Calculated properties

When BaBPO5 (P3121) (at 600 K) is calculated with DFT-r2SCAN, the phonon thermal conductivity (κph) is 1.6 W/m-K, the lattice contribution to thermal conductivity in the isotopically pure limit is 1.7 W/m-K, the polycrystalline lattice thermal conductivity (100 nm grain size) is 1.5 W/m-K, the lattice contribution to the thermal diffusivity is 0.60 mm²/s, the isochoric volumetric heat capacity is 2.72 MJ/(m³ K) and the heat-capacity-weighted relative anharmonic linewidth (% of phonon frequency) is 5.4.
We ran r2SCAN+U on trigonal MnRhTeO6 (P-31c) and found that its per-axis rms displacement of Mn atoms from equilibrium at 298 K is 0.075 Å, its per-axis rms displacement of Rh atoms from equilibrium at 298 K is 0.061 Å, its per-axis rms displacement of Te atoms from equilibrium at 298 K is 0.061 Å and its per-axis rms displacement of O atoms from equilibrium at 298 K is 0.079 Å.